{"formula": "YIrGe", "sg": "Pnma, No. 62", "xc": "r²SCAN", "bulk modulus [GPa]": 145}